Simulation summary

[r2SCAN+U] K2Mn3(SO4)3(OH)2·2H2O (space group Cmc21, no. 36): ⟨V_Bader⟩(K) = 20.4 Å3, ⟨V_Bader⟩(Mn) = 10.3 Å3, ⟨V_Bader⟩(H) = 2.0 Å3, ⟨V_Bader⟩(S) = 3.5 Å3, ⟨V_Bader⟩(O) = 15.8 Å3
[r2SCAN meta-GGA] Bi(SO4)F (space group Pnma): ⟨V_Bader⟩(Bi) = 16.5 Å3, ⟨V_Bader⟩(S) = 3.5 Å3, ⟨V_Bader⟩(O) = 15.8 Å3, ⟨V_Bader⟩(F) = 16.2 Å3
[r2SCAN meta-GGA] Co3IrSb12 (cobalt iridium antimonide) (space group R-3, no. 148): ⟨V_Bader⟩(Co) = 13.8 Å3, ⟨V_Bader⟩(Ir) = 22.4 Å3, ⟨V_Bader⟩(Sb) = 26.2 Å3
[r2SCAN meta-GGA] U2MnC3 (uranium manganese carbide) (space group Immm, no. 71): ⟨V_Bader⟩(U) = 16.8 Å3, ⟨V_Bader⟩(Mn) = 10.9 Å3, ⟨V_Bader⟩(C) = 11.8 Å3
[r2SCAN meta-GGA] YRh3Si2 (yttrium rhodium silicide) (space group P6/mmm, no. 191): ⟨V_Bader⟩(Y) = 15.1 Å3, ⟨V_Bader⟩(Rh) = 18.9 Å3, ⟨V_Bader⟩(Si) = 11.7 Å3
[r2SCAN meta-GGA] Hf-Ag compound HfAg4 (space group I4/m, no. 87): ⟨V_Bader⟩(Hf) = 14.5 Å3, ⟨V_Bader⟩(Ag) = 18.5 Å3
[r2SCAN meta-GGA] CaPtZnGa2 (space group Imm2): ⟨V_Bader⟩(Ca) = 14.0 Å3, ⟨V_Bader⟩(Pt) = 27.3 Å3, ⟨V_Bader⟩(Zn) = 15.9 Å3, ⟨V_Bader⟩(Ga) = 19.0 Å3
[r2SCAN meta-GGA] Sr-Mg-Pt-Al compound SrMgPt2Al (space group I-4m2, no. 119): ⟨V_Bader⟩(Sr) = 18.2 Å3, ⟨V_Bader⟩(Mg) = 5.8 Å3, ⟨V_Bader⟩(Pt) = 34.8 Å3, ⟨V_Bader⟩(Al) = 9.1 Å3
[r2SCAN meta-GGA] Sr-Cu-In compound SrCu2In5 (space group Immm, no. 71): ⟨V_Bader⟩(Sr) = 21.4 Å3, ⟨V_Bader⟩(Cu) = 18.4 Å3, ⟨V_Bader⟩(In) = 25.0 Å3
[r2SCAN meta-GGA] Ca-Mg-In compound Ca5Mg4In4 (space group I4/m, no. 87): ⟨V_Bader⟩(Ca) = 18.5 Å3, ⟨V_Bader⟩(Mg) = 12.4 Å3, ⟨V_Bader⟩(In) = 57.9 Å3
[r2SCAN meta-GGA] Ba2ReO3N (space group Cmcm): ⟨V_Bader⟩(Ba) = 22.6 Å3, ⟨V_Bader⟩(Re) = 10.7 Å3, ⟨V_Bader⟩(O) = 13.5 Å3, ⟨V_Bader⟩(N) = 11.2 Å3
[r2SCAN meta-GGA] Y2InN (yttrium indium nitride) (space group Cmcm, no. 63): ⟨V_Bader⟩(Y) = 16.8 Å3, ⟨V_Bader⟩(In) = 32.1 Å3, ⟨V_Bader⟩(N) = 16.3 Å3